First-principles data

Li2BeF4 (space group I-42m) by SevenNet-0 (machine-learned potential) => formation energy -2.99 eV/atom; vs experiment: Li2BeF4 (R-3): formation enthalpy = -2274 kJ/mol (298 K)
B4AlP3As2 (space group Imm2) by MS0 => formation energy -0.32 eV/atom
VAg3Te4 (space group P-43m) by HSE => formation energy -0.26 eV/atom
cubic dicalcium germanide by r²SCAN => formation energy -0.72 eV/atom
BaCs2F4 (space group I4/mmm) by HSE (remark: doubtful: it includes the strain energy of another functional's geometry) => formation energy -3.24 eV/atom
Ga4Sb4P5As3 (space group Pmm2) by GGA-PBEsol => formation energy 0.02 eV/atom
ZnAs2Te (space group R3m) by PET-OMAD-S+D3(BJ) (machine-learned potential) => formation energy 0.00 eV/atom
Pb2SSe (space group P3m1) by GGA-PBEsol => formation energy -0.42 eV/atom
Cd2PbSe3 (space group C2/c) by DFT-LDA (remark: doubtful: it includes the strain energy of another functional's geometry) => formation energy -0.47 eV/atom
PdPt4FeSb (space group P4/mmm) by r²SCAN => formation energy -0.32 eV/atom
Nb4Ga2BC (space group P312) by r²SCAN => formation energy -0.60 eV/atom
Tl2S5 (space group C2/m) by GGA-PBEsol => formation energy -0.10 eV/atom
divanadium phosphide (space group Pnma) by rev-vdW-DF2 (remark: doubtful: it includes the strain energy of another functional's geometry) => formation energy -0.80 eV/atom
Sn2CoNiPd4 (space group Pmmm) by DFT-LDA (remark: doubtful: it includes the strain energy of another functional's geometry) => formation energy -0.27 eV/atom
Sc3YSb3Te (space group Immm), Immm order with 50% unlike pairs by r²SCAN => formation energy -1.25 eV/atom
silver indium sulfide (space group R-3m) by rMS-RPBEl (remark: doubtful: it includes the strain energy of another functional's geometry) => formation energy -0.24 eV/atom